DFT results

Q: What does PBE give for a neutral F interstitial defect (F(i)) in ordered Ge0.25Si0.75O2 in Cmmm (relative to the pure elements, supercell of 24 atoms)?
A: The formation enthalpy is 4.3 eV.

Q: What does PET-MAD-S 1.6 (machine-learned potential) give for a neutral F interstitial defect (F(i)) in Ga4P3N in P-43m (relative to the pure elements, supercell of 32 atoms)?
A: The formation enthalpy is -1.8 eV.

Q: What does PET-OMat-S (machine-learned potential) give for the neutral Zn vacancy (VZn) in ordered Cd0.5Zn0.5GeO3 in R3 (relative to the pure elements, supercell of 40 atoms)?
A: The formation enthalpy is 5.1 eV.

Q: What does PBE give for a neutral O vacancy (site 5 of 8) in MgCd3Zn4O8 in P3m1 (48-atom cell, from the pure elements)?
A: The formation enthalpy is 3.2 eV.

Q: What does PBEsol give for the neutral Ga self-interstitial (Ga(i)) in ordered In0.5GaAl0.5Se3 in R3 (relative to the pure elements, supercell of 30 atoms)?
A: The formation enthalpy is -0.2 eV.

Task: estimate the MACE-MPA-0 (machine-learned potential) result for a neutral Cu interstitial in rock-salt YN in Fm-3m (32-atom cell, N-rich).
Answer: formation enthalpy 5.0 eV

Task: estimate the PBE result for the neutral Ti vacancy (VTi) in ordered Hf0.5Ti0.5O2 in Pmn21 (relative to the pure elements, supercell of 24 atoms).
Answer: formation enthalpy 15.3 eV

Q: What does PBEsol give for the neutral Ge vacancy (VGe) in beta-germanium nitride in P63/m (28-atom supercell, N-rich conditions)?
A: The formation enthalpy is 9.1 eV.